{"compound": "Te-doped AlN (P63mc, 2.78% of N sites substituted, 1.3×10²¹ cm⁻³)", "system": "periodic array of neutral dopants, at the undoped r2SCAN lattice, site symmetry m, no spin-orbit coupling", "method": "TASK on r2SCAN geometries", "remark": "not checked against measurements; the valence band edge is ill-defined", "theoretical mean energy of the minority-spin Te p level in the gap (above the valence band edge) [eV]": 0.60, "theoretical bottom of the minority-spin Te p level in the gap (above the valence band edge) [eV]": 0.36, "theoretical top of the minority-spin Te p level in the gap (above the valence band edge) [eV]": 1.07, "filling of the minority-spin Te p level in the gap [%]": 100, "share on Te of the minority-spin Te p level in the gap [%]": 41}